Calculated properties

We ran r2SCAN ΔSCF on r2SCAN+rVV10 geometries on an F atom (bonded to Si, and to Zr of the surface; F-Si 1.80 Å, F-surface Zr 2.22 Å) of intact adsorbed SiF4 on bare monoclinic-phase ZrO2 (-111) substrate (surface concentration Γ = 0.75 nm⁻²) (remark: not checked against measurements; at best metastable, as a reacted form is lower) and found that its F 1s BE shift (reference: F attached to Si in SiF4 vapor) is -4.02 eV, its initial-state term of ΔEB(F 1s) relative to F attached to Si in SiF4 gas is -1.63 eV and its final-state contribution to the F 1s core-level shift relative to F bonded to Si in gas-phase SiF4 is -2.39 eV. We ran HSE06 on r2SCAN geometries on interstitially incorporated Ni in amorphous GeSe (most stable site in each amorphous cell, cell-averaged) (remark: not checked against measurements; a learned potential made the glass; an electronic state is unsure; charge or spin leaves the guest in some cells; inside a band) and found that its E(3+/2+) - E_VBM is -0.07 eV. When a Ni atom occupying an Al lattice site (Ni_Al) in wurtzite AlN (space group P6_3mc) (charge -2, spin 1/2, about Cs symmetry, nucleus: Al with 4 N at 1.82 to 1.93 Å, 3.05 Å from the atom with the most spin) is calculated with PBEsol on HSE06 geometries, the quadrupole coupling constant CQ(²⁷Al) is -7.19 MHz and the local spin population from Voronoi analysis is 0.001 electrons. We ran B3LYP-D4/C-PCM on the second transition state in the aqueous cleavage of the Ge-H bond of GeH2(SiH3)-H (a cluster model of SiGe) by OH⁻ with N(CH3)4⁺ (3 further explicit waters, etchant at 1 mol/L, its parts already together, direct path with no adduct; at this point: H transfer) and found that its Ge-H bond distance (bond to the leaving group) is 3.443 angstrom and its magnitude of the imaginary vibrational frequency is 934 cm^-1. When the reaction of adsorbed MoBr2 with adsorbed hydrogen to form adsorbed MoBr and adsorbed HBr on Mo/Si-terminated tetragonal MoSi2(110) is calculated with harmonic transition-state theory on optB88-vdW//rev-vdW-DF2 (remark: the same calculation in rev-vdW-DF2 missed its lab check on barriers; no saddle, and the path may rise further), the log10 of the forward reaction rate per site in s⁻¹ at unit coverages and 200 °C is -8.0, the log10 of the forward reaction rate per site in s⁻¹ at unit coverages and 300 °C is -4.3, the log10 of the forward reaction rate per site in s⁻¹ at unit coverages and 400 °C is -1.7 and the log10 of the backward rate constant in site⁻¹ s⁻¹ at 300 °C and unit coverages is 11.6. We ran optB88-vdW//rev-vdW-DF2 on the reaction CH2CH(CH)O* + O* → CHCH(CH)O* + OH* on Ir(100) (remark: the same calculation in rev-vdW-DF2 missed its lab check) and found that its Ea relative to separately adsorbed reactants is 1.15 eV. We ran rev-vdW-DF2 on Hf(CpH)(NH2)Cl adsorbed on Hf/N-terminated HfN(100) and found that its largest C-C bond length inside the adsorbate is 1.55 angstrom, its r(Hf–Cl) within the adsorbate is 2.51 angstrom and its r(Hf–N) within the adsorbate is 2.22 angstrom. We ran DFT (r2SCAN) on Ga solute in titanium carbide (TiC) (space group Fm-3m) (chemical potentials bounded by the elemental phases or spontaneous vacancy formation, competing compounds not considered) (remark: not checked against measurements) and found that its equilibrium Ea for interstitial diffusion from the ground-state site, Ti-rich is 6.08 eV and its equilibrium Ea for interstitial diffusion from the ground-state site, C-rich is 5.57 eV. We ran DD-r2SCAN on a Fe atom occupying a Hf lattice site (Fe_Hf) in hafnium zirconium oxide (HfZrO4) (space group Pc) (spin-polarized, total moment 5 μB at charge state -1 and 4 μB at charge state -2) (remark: the host also self-traps holes; such values missed their lab check) and found that its Eem for hole capture at q = -2 (vertical, if radiative) is 2.86 eV and its optical ionization energy (vertical) for hole detrapping from charge -1 is 4.88 eV. We ran transition-state theory on r2SCAN+rVV10 on an isolated Co adatom at the A-type step (square microfacet) of Au(111) (remark: this method missed its lab check on barriers) and found that its intralayer hop rate per path on the terrace, 25 °C is 3.7e+10 s⁻¹ and its intralayer hop rate per path on the terrace, 100 °C is 8e+10 s⁻¹. We ran DFT (r2SCAN) on InP (F-43m) with Sb on 1.56% of the P sites (3.1×10²⁰ cm⁻³) (periodic array of neutral dopants, at the undoped r2SCAN+rVV10 lattice) (remark: not checked against measurements) and found that its average linear lattice expansion if the cell were free to relax is 0.166 %, its ratio of linear lattice strain to dopant concentration, ε/N is 5.40 Å³ and its calculated strain-induced band-gap shift (dopant lattice strain only) is -0.029 eV. When the band of the bend of CH bonded to three Si (2 modes per cell) at the reacting site before the step Cl* + H* → HCl(g) (at neighbouring atoms of two dimers in one row (Si-Cl and C-H)) on otherwise clean Si(001)-2×1 (2.4 nm² cell) is calculated with rev-vdW-DF2, the intensity-weighted ⟨ν̃_harm⟩ is 902 cm^-1.